Computed values

1. rhombohedral indium arsenide in R$\bar{3}$m, cadmium incorporated on the indium sublattice (CdIn), +0.8% (111) epitaxial strain, dopant fraction 1/16: DFT-PBEsol (remark: doubtful: the k-mesh, or the interpolation on it, may be too coarse) density of states within about 0.4 eV of the Fermi level 0.548 states/eV per atom
2. SnCdSeTe in R3m: rVV10 density of states within about 0.4 eV of the Fermi level 0.182 states/eV per atom
3. tetragonal AgPt in P4/mmm: rev-vdW-DF2 (remark: doubtful) density of states within about 0.4 eV of the Fermi level 0.670 states/eV per atom
4. L10 iron platinum, gold incorporated on the platinum sublattice (AuPt), biaxial ε$_{∥}$ = +1.6% on (001), 25% Au: DFT-PBE density of states within about 0.4 eV of the Fermi level 0.804 states/eV per atom, spin polarisation near the Fermi level -58.58 %, net spin moment of the cell 13.23 μB, largest spin moment on one atom 2.987 μB
5. hexagonal NbW$_{2}$CN$_{2}$ in P$\bar{6}$m2, tantalum incorporated on the tungsten sublattice (TaW), -2.4% biaxial strain in the (0001) plane (indexed on the ordered cell), 1 in 8: DFT-PBEsol density of states within about 0.4 eV of the Fermi level 0.218 states/eV per atom
6. trigonal TiCoGe in P31m, neutral boron interstitial defect ($\mathrm{B_{i}}$), 27 atoms/cell: DFT-PBE density of states within about 0.4 eV of the Fermi level 0.803 states/eV per atom, spin polarisation near the Fermi level 2.66 %, net spin moment of the cell 4.21 μB, largest spin moment on one atom 0.546 μB
7. A15 Ti3Hg in Pm-3n, neutral Hg-on-Ti antisite, 32-atom cell: DFT-PBE density of states within about 0.4 eV of the Fermi level 1.193 states/eV per atom
8. orthorhombic BaAl$_{4}$ in Immm, -3% biaxial strain in the (100) plane: DFT-PBE density of states within about 0.4 eV of the Fermi level 0.288 states/eV per atom